## CaPb3Cl4F4 in P4mm
DFT-r2SCAN results
density of states effective mass for electrons: 0.53 m0
conduction-band effective DOS at 300 K: 9.6e+18 per cm³
energy separation to the next conduction band: 0.70 eV
hole mass: 1.3 m0
valence band DOS mass: 4.3 m0
effective valence band density of states (300 K): 2.2e+20 per cm³

## Sr2AtO6H in P1
DFT-r2SCAN results
density of states effective mass for electrons: 0.81 m0
conduction-band effective DOS at 300 K: 1.8e+19 per cm³
energy separation to the next conduction band: 4.32 eV
hole mass: 7.5 m0
valence band DOS mass: 10 m0
effective valence band density of states (300 K): 7.9e+20 per cm³

## cubic Rb2UHfO6 in #225
DFT-r2SCAN results
density of states effective mass for electrons: 45 m0
conduction-band effective DOS at 300 K: 7.5e+21 per cm³
energy separation to the next conduction band: 0.49 eV
hole mass: 2.8 m0
valence band DOS mass: 22 m0
effective valence band density of states (300 K): 2.6e+21 per cm³

## Sb4O7 in P-1
DFT-r2SCAN results
density of states effective mass for electrons: 1.5 m0
conduction-band effective DOS at 300 K: 4.5e+19 per cm³
energy separation to the next conduction band: 0.32 eV
hole mass: 2.6 m0
valence band DOS mass: 2.9 m0
effective valence band density of states (300 K): 1.3e+20 per cm³

## orthorhombic FeI3Cl4 in #44
r²SCAN+U+rVV10 results
density of states effective mass for electrons: 3.1 m0
conduction-band effective DOS at 300 K: 1.4e+20 per cm³
E(next same-spin CB) − E(lowest CB): 0.19 eV
hole mass: 4.2 m0
valence band DOS mass: 3.5 m0
effective valence band density of states (300 K): 1.6e+20 per cm³

## monoclinic C12H10Cu2N4O8 in #14
r²SCAN+rVV10 results
density of states effective mass for electrons: 25 m0
conduction-band effective DOS at 300 K: 3.2e+21 per cm³
E(next same-spin CB) − E(lowest CB): 0.00 eV
hole mass: 16 m0
intralayer hole effective mass: 10 m0
valence band DOS mass: 12 m0

## monoclinic Cs2AcBiSe4 in #10
r²SCAN+rVV10 results
density of states effective mass for electrons: 0.54 m0
conduction-band effective DOS at 300 K: 9.8e+18 per cm³
energy separation to the next conduction band: 0.95 eV
hole mass: 0.91 m0
valence band DOS mass: 1.3 m0
effective valence band density of states (300 K): 3.5e+19 per cm³

## trigonal RbY(SeO4)2 in #164
DFT-r2SCAN results
density of states effective mass for electrons: 0.60 m0
conduction-band effective DOS at 300 K: 1.2e+19 per cm³
energy separation to the next conduction band: 1.13 eV
hole mass: 16 m0
valence band DOS mass: 21 m0
effective valence band density of states (300 K): 2.5e+21 per cm³